DFT results

Task: estimate the PET-OMat-S (machine-learned potential) result for Be12Hf (I4/mmm).
Answer: V/N 9.0 Å³/atom

Task: estimate the MACE-MPA-0 (machine-learned potential) result for Cd₂ZnTe₃ (Imm2) (+0.75% uniaxial strain along [001]) (remark: without LO-TO splitting).
Answer: maximum zone-center phonon frequency (no LO-TO splitting) 159 cm⁻¹

Q: What does r2SCAN+rVV10 give for TiSn₂S₃Se₃ (Cm)?
A: The density ρ is 4.811 g cm⁻³, the mean NN distance is 2.553 Å, the cell parameter a is 19.27 Å, the lattice parameter b is 3.666 Å, the c is 6.045 Å and the β angle of the conventional unit cell is 90.82 °.

Q: What does non-SCC DFTB (tight binding) give for beta-tridymite SiO₂ (P6₃/mmc) (-1% uniaxial strain along [1-100])?
A: The E(ε) − E(0) is 0.783 meV per atom and the σ (uniaxial, tension positive) is -1.537 GPa.

Q: What does DFT-PBE give for cubic SrVO₃ (spins alternating (111) planes) (remark: doubtful)?
A: The largest atomic spin magnetic moment is 0.000 μB.

Q: What does PBEsol+D3 give for LiAuTe (Fddd) (remark: doubtful: it includes the strain energy of another functional's geometry)?
A: The ΔH_f is -0.38 eV/atom.

In the lab, LaFeO3 (orthorhombic perovskite, Pnma) shows a saturation moment per atom of 0.0088 μB (single crystal, in a saturating field, weak ferromagnetic moment of canted antiferromagnet).
Task: estimate the DFT-PBEsol result for LaFeO₃ (P3m1).
Answer: net magnetization 1.00 μB per atom

Q: What does MACE-MPA-0+D3(BJ) (machine-learned potential) give for Hf₂SSe₃ (P3̄m1) (P-3m1 order with 12% unlike pairs)?
A: The ΔH_f is -1.46 eV/atom.

Q: What does DFT-PBE give for TiMoC (P3m1) (-1.2% biaxial strain in the (10-10) plane)?
A: The V/N is 12.5 Å³/atom.

Task: estimate the DFT-PBE result for MnCo₂Pd (P4mm) (+3% uniaxial strain along [110], other dimensions held).
Answer: density of states N(E) averaged over approximately E_F ± 0.2 eV 0.735 states/eV per atom, Fermi-surface average of v_F 2.960 10⁵ m/s, degree of spin polarisation around E_F -52.76 % and largest atomic spin magnetic moment 3.491 μB

Q: What does BLYP+D3(BJ) give for theta-Al₂O₃ (C2/m) (-0.8% uniaxial strain along [010])?
A: The hole effective mass (harmonic mean over directions) is 3.528 mₑ.

Task: estimate the AM05 result for WHfS₃Te (P3m1) (at 0.5 GPa).
Answer: theoretical E_gap 0.00 eV